Simulation summary

compound & space group & theory & mean separation ⟨d⟩ between cadmium and its 2 closest neighbors [Å] \\
\hline
Cd2P3 & C2/m & GGA-PBEsol & 2.628 \\